crystal; space group; theory; result
Al2CrMn; P4mm, tetragonal; r²SCAN+SOC; "MAE per unit volume -0.085 MJ/m³; magnetocrystalline anisotropy (MCA) -0.015 meV per magnetic atom"
FeNi2Ir3; C2/m; r²SCAN+SOC; "MAE per unit volume 3.74 MJ/m³; magnetocrystalline anisotropy (MCA) 0.60 meV per magnetic atom"
Al3MnNi2Ti3; P-62m, hexagonal; r²SCAN+SOC; "MAE per unit volume -0.27 MJ/m³; magnetocrystalline anisotropy (MCA) -0.053 meV per magnetic atom"
Ba2LuOsO6; Fm-3m; r²SCAN+SOC; "MAE per unit volume 2.16 MJ/m³; magnetocrystalline anisotropy (MCA) 1.9 meV per magnetic atom"
Co4Ga3Ti; I4/mmm, tetragonal; r²SCAN+SOC; "MAE per unit volume -0.25 MJ/m³; magnetocrystalline anisotropy (MCA) -0.038 meV per magnetic atom"
CaCoFeGe2; I-4m2, tetragonal; r²SCAN+SOC; "MAE per unit volume -0.025 MJ/m³; magnetocrystalline anisotropy (MCA) -0.0066 meV per magnetic atom"
Co15Ti2Y2; R-3m, rhombohedral; r²SCAN+SOC; "MAE per unit volume 0.49 MJ/m³; magnetocrystalline anisotropy (MCA) 0.051 meV per magnetic atom; anisotropy field B_a 1.2 T; magnetic hardness parameter κ 0.78; theoretical limit of the magnetic energy product (BH)_max 201 kJ/m³"
murchisite (Cr5S6); -; r²SCAN+SOC; "MAE per unit volume -0.26 MJ/m³; magnetocrystalline anisotropy (MCA) -0.059 meV per magnetic atom"
Ni3Rh3Pt2; Pmmm; r²SCAN+SOC; "MAE per unit volume 5.37 MJ/m³; magnetocrystalline anisotropy (MCA) 0.59 meV per magnetic atom; anisotropy field B_a 20 T; magnetic hardness parameter κ 3.91; theoretical limit of the magnetic energy product (BH)_max 88 kJ/m³"
Co2CrNi; R-3m, rhombohedral; r²SCAN+SOC; "MAE per unit volume 0.55 MJ/m³; magnetocrystalline anisotropy (MCA) 0.051 meV per magnetic atom"
CrFe2Pd9; P4/mmm, tetragonal; r²SCAN+SOC; "MAE per unit volume -0.77 MJ/m³; magnetocrystalline anisotropy (MCA) -0.28 meV per magnetic atom"
AuFeY2; P4/mmm, tetragonal; r²SCAN+SOC; "MAE per unit volume -0.59 MJ/m³; magnetocrystalline anisotropy (MCA) -0.33 meV per magnetic atom"